{"formula": "gas-phase fragmentation of precursor ion Y(NH₂)₃⁺ to product ion Y(NH₂)₂⁺ and neutral NH₂", "xc": "ωB97M-V//ωB97X-D3(BJ)", "remark": "not checked against measurements", "energy of dissociation at 0 K [eV]": 1.58}
{"formula": "gas-phase dissociation GeF4(NHMe2)⁻ (in loosely held pieces) → GeF4⁻ + HNMe2", "xc": "ωB97M-V//ωB97X-D3(BJ)", "remark": "not checked against measurements", "energy of dissociation at 0 K [eV]": 0.35}